When a film with its surfaces parallel to the (100) planes of PtSnSe (~9 Å thick, outermost Sn replaced by Pb) is calculated with DFT-PBEsol, the mean nearest-neighbour distance is 2.526 Å, the geometric thickness (center to center of the outermost atoms) is 7.969 Å and the first-neighbor distance from a substitutional site to the film's host atoms is 2.669 Å.

We ran r2SCAN+rVV10 on CuAg<sub>3</sub>Mo<sub>2</sub>Te<sub>8</sub> in F222, No. 22 and found that its mass density is 6.138 g/cm^3, its mean nearest-neighbour distance is 2.606 Å, its unit-cell parameter a is 11.85 Å, its b lattice parameter is 12.02 Å, its cell length c is 12.15 Å and its average distance from Cu to its 6 nearest neighbors is 2.673 Å.